Simulation summary

Calculations on Ti$_2$TaRh (P4/mmm) with rev-vdW-DF2 yield a V/N of 15.9 Å3/atom.